Calculated properties

formula	case	method	remark	result
amorphous SiO2 of low density	one HF molecule	transition-state theory on r2SCAN on r2SCAN+rVV10 geometries	not checked against measurements; the glass is a bond-switching model; may hold only below about 10^4 Pa; uncertain by an order of magnitude or more; a real film may be far more permeable; in some cells one of the path's saddles is unconfirmed, so the barrier may be too low, or a lower path may be missing	lg P at 25 °C (permeability P in mol/(m·s·Pa), dilute permeant, median over 5 cells) -12.5
low-k organosilicate glass (SiCOH) with a 2:3 CH3:Si ratio (Si27C18O45H54 supercell)	one NH3 molecule	transition-state theory on PBE0-D3(BJ) on r2SCAN+rVV10 geometries	not checked against measurements; the glass is a bond-switching model; uncertain by an order of magnitude or more; a real film may be far more permeable; in some cells a lower path may be missing, or what the saddle joins is unconfirmed, or the barrier is only a lower bound for its path, or the top is approximate, as no saddle converged	lg P at 25 °C (permeability P in mol/(m·s·Pa), dilute permeant, median over 5 cells) -15.9; lg P at 200 °C (permeability P in mol/(m·s·Pa), dilute permeant, median over 5 cells) -15.5; lg P at 400 °C (permeability P in mol/(m·s·Pa), dilute permeant, median over 5 cells) -15.3
amorphous SiOCN with 11 at.% H (Si40O40N18C10H14 model)	one NO molecule, at one cell's bottleneck, in a ring of 10 Si, 2 C, 2 N and 6 O atoms, centred 2.16 Å from the nearest atom of the undisturbed glass, closest contact N to O 2.30 Å	transition-state theory on r2SCAN+rVV10	not checked against measurements; the glass is a bond-switching model; the search can miss sites where the gas takes an electron or reacts; uncertain by an order of magnitude or more; a real film may be far more permeable	base-10 logarithm of the gas permeability of that cell in mol/(m·s·Pa) at 200 °C in the dilute limit -19.9; base-10 logarithm of the gas permeability of that cell in mol/(m·s·Pa) at 400 °C in the dilute limit -18.4
amorphous SiO2 with one OH group to six Si (modelled as Si36O75H6)	one He atom	transition-state theory on rev-vdW-DF2 on r2SCAN+rVV10 geometries	not checked against measurements; the glass is a bond-switching model; uncertain by an order of magnitude or more; a real film may be far more permeable	lg P at 25 °C (permeability P in mol/(m·s·Pa), dilute permeant, median over 5 cells) -18.1; lg P at 200 °C (permeability P in mol/(m·s·Pa), dilute permeant, median over 5 cells) -16.3; lg P at 400 °C (permeability P in mol/(m·s·Pa), dilute permeant, median over 5 cells) -15.3